* WMo3O8 (No. 187), -1% [1-100] uniaxial strain: rev-vdW-DF2 electron effective mass m* 0.65 mₑ
* Ti3AuC (No. 221): rSCAN formation energy from the elements -0.74 eV per atom
* Ge2CdZnO4 (No. 8): DFT (PBE) volume per atom 15.9 Å3/atom
* ZrSiC2 (R3m), +3.6% biaxial strain in the (0001) plane, other dimensions held: HSE06@PBE theoretical electronic band gap 1.93 eV
* GeSi5N8 (No. 6), -1.5% (001) biaxial strain: PET-OMAD-S (machine-learned potential) volume per atom 10.6 Å3/atom
* 19H-silicon carbide: DFT (PBE) cell parameter a 3.094 Å, c-axis length 48.10 Å, theoretical density 3.172 g cm⁻³, mean nearest-neighbour distance 1.895 Å, shortest Si–neighbor distance in the first coordination shell 1.893 Å, maximum first-shell bond length around silicon 1.904 Å [lab value: a = 3.073, c = 47.75 Å (α, 19-layer); SiC (6H, P63mc): density 3.21 g/cm³ (calculated from cell, X-ray)]
* SnSi4CGe4 (No. 160): PET-MAD-S 1.6 (machine-learned potential) volume per atom 20.3 Å3/atom
* chromium nitride (No. 186): DFT (PBEsol) theoretical density 6.958 g cm⁻³, mean nearest-neighbour distance 1.964 Å, cell parameter a 5.353 Å, c-axis length 5.078 Å, Cr-site bond length averaged over the 6 nearest neighbours 2.003 Å [lab value: CrN (fcc, Fm-3m): density 6.12 g/cm³]